Simulation summary

At the HSE06 hybrid DFT level, AlInN2 (No. 115) (remark: doubtful: it includes the strain energy of another functional's geometry) shows an E_mix (ref. AlN and InN, both F-43m) of 64.85 meV/atom.